We ran ωB97M-V//ωB97X-D3(BJ) on the NH$_2$⁻ + Ti DEA channel of gaseous Ti(NH$_2$) (remark: not checked against measurements; a ground state's spin is unsure) and found that its thermochemical threshold at 0 K is 2.60 eV.

When dissociative electron capture by ScBr to give Sc + Br⁻ in the gas phase is calculated with r2SCAN-D4//ωB97X-D3(BJ) (remark: not checked against measurements; a ground state's spin is unsure), the thermochemical threshold at 0 K is 1.05 eV.

We ran ωB97M-V//ωB97X-D3(BJ) on the gas-phase EI fragmentation HfOCl + e⁻ → [HfCl]⁺ + O + 2e⁻ (remark: not checked against measurements; spin-contaminated) and found that its thermochemical threshold at 0 K is 14.29 eV.

When the gas-phase DI process [AlH$_3$]2 + e⁻ → AlH$_3$ + AlH$_3$⁺ + 2 e⁻ is calculated with PBE0-D3(BJ)//ωB97X-D3(BJ) (remark: not checked against measurements), the thermochemical threshold at 0 K is 11.76 eV.

We ran B2GP-PLYP-D3(BJ)//ωB97X-D3(BJ) on the gas-phase dissociative electron attachment e⁻ + PFCl2 → PFCl⁻ + Cl (remark: not checked against measurements) and found that its thermochemical threshold at 0 K is 2.26 eV.

When the gas-phase dissociative electron attachment e⁻ + AlCl2(PH3) → AlCl2⁻ + PH3 is calculated with CCSD(T)//ωB97X-D3(BJ) (remark: not checked against measurements), the thermochemical threshold at 0 K is -1.83 eV.

We ran PBE0-D3(BJ)//ωB97X-D3(BJ) on the gas-phase dissociative ionization e⁻ + NbF3Cl2 → NbF2Cl2⁺ + F + 2 e⁻ (remark: not checked against measurements) and found that its thermochemical threshold at 0 K is 12.77 eV.

We ran r2SCAN-D4//ωB97X-D3(BJ) on the gas-phase dissociative electron attachment e⁻ + dmae → CH2NMe2⁻ + HCHO (parent molecule: 2-dimethylaminoethoxyl radical) (remark: not checked against measurements) and found that its thermochemical threshold at 0 K is 0.85 eV.

We ran PBE0-D3(BJ)//ωB97X-D3(BJ) on the gas-phase dissociative ionization e⁻ + SbH2 → SbH + H⁺ + 2 e⁻ (remark: not checked against measurements) and found that its thermochemical threshold at 0 K is 16.20 eV.

We ran B2GP-PLYP-D3(BJ)//ωB97X-D3(BJ) on the electron-attachment-induced cleavage of vapor-phase CoOCl into neutral CoO and the atomic chlorine anion (remark: not checked against measurements; spin-contaminated) and found that its thermochemical threshold at 0 K is 1.20 eV.

We ran r2SCAN-D4//ωB97X-D3(BJ) on the reaction SCl$_2$(g) + e⁻ → SCl⁺(g) + Cl⁻(g) + e⁻ (remark: not checked against measurements) and found that its thermochemical threshold at 0 K is 8.47 eV.

We ran PBE0-D3(BJ)//ωB97X-D3(BJ) on the reaction C$_2$H$_5$I(g) + e⁻ → CH$_3$CHI⁺(g) + H⁻(g) + e⁻ (parent molecule: iodoethane) (remark: not checked against measurements) and found that its thermochemical threshold at 0 K is 11.10 eV.